Simulation summary

At the r²SCAN level, Re2Al (I4/mmm) shows a density of 15.57 g/cm³, a mean distance to the nearest neighbour of 2.630 Å and a mean distance from Re to its 8 nearest neighbours of 2.637 Å. At the r²SCAN+D3(BJ)+SOC level, neutral interstitial Pt in ordered PtSe1.6Te0.4 (P-3m1) (45-site supercell, all Δμ = 0 relative to the elemental phases) (remark: doubtful: it includes the strain energy of another functional's geometry) shows a formation energy of 1.47 eV. According to PBEsol, Hf2AgPdCu2 (I4/mmm) has a bulk modulus of 157 GPa. According to r²SCAN+SOC, a neutral Zr-site vacancy (site 1 of 2) in Zr2TaWC4 (P2/m) (32-site supercell, all Δμ = 0 relative to the elemental phases) (remark: doubtful: it includes the strain energy of another functional's geometry) has a formation energy of 5.39 eV.